Computed values

Crystal; Symmetry; Case; Method; DOS near EF (about ±0.2 eV) [states/eV per atom]
rhombohedral Si5CSn4; #160; +1% biaxial strain in the (11-20) plane; LAK; 0.050
tetragonal In5Hf4Zn; #123; -; DFT-PBEsol; 0.547